- InGa5P2Sb4 (P3m1), -1.5% biaxial strain in the (0001) plane: PET-MAD-S 1.6+D3(BJ) (machine-learned potential) cell volume per atom 25.8 Å³ per atom
- tetragonal CClN (I4mm), 1.5 GPa: HSE06+D3 calculated minimum vertical band gap 6.630 eV
- Mn2IrCo2PtAl2 (Imma): SevenNet-l3i5 (machine-learned potential) cell volume per atom 13.3 Å³ per atom
- Au2CoSn (P4/mmm): DFT-r2SCAN (remark: doubtful: it relaxed to a cell whose proportions differ from the given one's by over 8%) cell volume per atom 17.9 Å³ per atom
- monoclinic YAgSe2 (C2/m), (100) biaxial strain, ε = +1.5%: DFT-r2SCAN calculated minimum vertical band gap 2.268 eV
- Y2Fe3CoGe4 (C222): MACE-MPA-0 (machine-learned potential) modulus of rigidity (Hill average) 52.66 GPa, isotropic Young's modulus in the Voigt–Reuss–Hill (VRH) scheme 137.2 GPa, ν (Hill average) 0.303, polycrystalline P-wave velocity 5.067 km/s, shear sound speed (polycrystalline) 2.695 km/s, Debye temperature ΘD from the average sound velocity 356.4 K
- rhombohedral SrZnC2O6 (R-3): SOGGA directionally averaged hole effective mass (harmonic mean) 2.490 m_e
- Ca7Bi3O2 (I4/mmm), +1.6% biaxial strain in the (001) plane: PET-OMat-S (machine-learned potential) energy difference ΔE with respect to the unstrained lattice 3.047 meV atom⁻¹, half-trace of the in-plane stress tensor (compression negative) 1.144 GPa
- Zr4NbC4 (I4/m): DFT-PBEsol cell volume per atom 13.7 Å³ per atom
- La2TaNbO8 (C2): DFT-PBEsol min. optical phonon freq. at Γ (imag. as negative) 108.5 cm⁻¹
- tetragonal Nb2MoWO10 (P-4m2): DFT-r2SCAN enthalpy of formation -2.48 eV atom⁻¹
- trigonal Mn5Pd (P-3m1): N12 (remark: doubtful) enthalpy of formation 0.09 eV atom⁻¹
- orthorhombic Bi2SeO6 (Ccce): DFT-r2SCAN (remark: doubtful) directionally averaged hole effective mass (harmonic mean) 1.576 m_e
- trigonal BaTaSbO6 (P312): DD-RSH-CAM onset energy of strong light absorption (abs. coeff. 10/μm) 7.085 eV, optical reflectance for 589 nm light 7.914 %, index of refraction at 589 nm 1.783, extinction coefficient at 589 nm 0.000, index of refraction at 193 nm 2.122, extinction coefficient at 193 nm 0.012
- monoclinic Li5AgSe4 (C2/m): SCAN (remark: doubtful: it includes the strain energy of another functional's geometry) enthalpy of formation -0.97 eV atom⁻¹
- tetragonal K3In2Br5 (I4/mmm): GW (G₀W₀@r²SCAN) calculated energy gap 3.14 eV
- trigonal Ag2CrO2 (P-3m1), magnetic configuration: parallel: DFT-PBEsol magnetic moment per atom 0.53 Bohr magnetons per atom
- gray As (R-3m): r²SCAN+D3(BJ) min. optical phonon freq. at Γ (imag. as negative) 186.7 cm⁻¹
- rhombohedral Sn4S6SeTe (R3m): TASK electron effective mass m* 0.42 m_e
- Hf6CoGa2 (P-62m), at 8 GPa: PBEsol+DMFT calculated energy gap 0.00 eV
- triclinic Ta5VRhNi (P1), ordered P1 structure with 58% unlike-atom pairs: DFT-r2SCAN DOS near EF (about ±0.4 eV) 0.884 states/eV per atom, ΔE relative to the Pmm2 configuration 3.316 meV atom⁻¹
- monoclinic C10H6In2F4N4 (C2/m): HISS calculated minimum vertical band gap 4.981 eV
- orthorhombic WMo2CrC4 (Pmm2), ordered Pmm2 structure with 67% unlike-atom pairs: DFT-r2SCAN cell volume per atom 9.9 Å³ per atom
- trigonal Mn2Co3Zn (P-3m1): SOGGA cell volume per atom 10.9 Å³ per atom